formula  symmetry  system  theory  remark  result
RbAl(NH2)4  P4/n  holes  HSE06+SOC  The holes are so heavy that they may hop rather than move in bands, which the calculation assumes  Seebeck coefficient S at T = 300 K and doping concentration 1e+18 cm⁻³ 759 μV/K; Seebeck coefficient S at T = 300 K and doping concentration 1e+19 cm⁻³ 561 μV/K; Seebeck coefficient S at T = 300 K and doping concentration 1e+20 cm⁻³ 362 μV/K; Seebeck coefficient S at T = 300 K and doping concentration 1e+21 cm⁻³ 164 μV/K
Ca3 O18 Sc2 Se6  R-3c  300 K  r2SCAN  -  third-order anharmonic force in classically sampled thermal configurations as a percent of the harmonic force 16; four-phonon share of heat-carrying phonon scattering in per cent 6; coherence contribution to lattice thermal conductivity in percent 25
Cu2 O2 Sr1  I41/amd  -  r2SCAN  -  effective LO phonon energy ħω_LO 31 meV
Pt1 Rb2 S2  Immm  -  r2SCAN+rVV10  -  average self-force constant of Rb 38 N/m; average self-force constant of Pt 220 N/m; average self-force constant of S 134 N/m
Ba2 O1 S1  Pmn21  -  r2SCAN+rVV10 and r2SCAN  -  dominant Raman mode frequency 222 1/cm; percentage share of the strongest Raman line in the spectrum's area 19; Raman scattering efficiency S of the strongest mode 61 ×10⁻⁹ per cm per sr; differential Raman cross section per unit volume summed over all lines 330 ×10⁻⁹ per cm per sr; average high-frequency dielectric constant ε∞ 4.27
Ba1 Ca1 O6 Se1 Sr1  F-43m  mobile electrons  r2SCAN+SOC  -  Seebeck coefficient S at T = 900 K and doping concentration 1e+18 cm⁻³ -597 μV/K; Seebeck coefficient S at T = 900 K and doping concentration 1e+19 cm⁻³ -401 μV/K; Seebeck coefficient S at T = 900 K and doping concentration 1e+20 cm⁻³ -224 μV/K; Seebeck coefficient S at T = 900 K and doping concentration 1e+21 cm⁻³ -119 μV/K
YSi3N5  P212121  at 300 K  r2SCAN  -  frequency ω at which the normalized cumulative κL reaches 50% 70 1/cm; frequency ω at which the normalized cumulative κL reaches 90% 390 1/cm
Bi1 La2 O5  P21/c  -  r2SCAN+SOC  The undoped crystal's own electrons and holes change the coefficient by 10 μV/K or more up to 10²⁰ per cm³ at 300 K, up to 10²⁰ at 600 K and up to 10²¹ at 900 K, and the second set's often at heavier doping and lower temperature too. Those values, of which some even have their sign reversed, hang on the gap, and on giving electrons and holes the same relaxation time. r2SCAN usually makes a gap too narrow. HSE06 gives these bands a gap of 0.11 eV  intrinsic conductivity normalised by the relaxation time τ at 300 K 2.8 ×10¹⁸ per Ω m s; intrinsic conductivity normalised by the relaxation time τ at 600 K 7.5 ×10¹⁸ per Ω m s; intrinsic conductivity normalised by the relaxation time τ at 900 K 12 ×10¹⁸ per Ω m s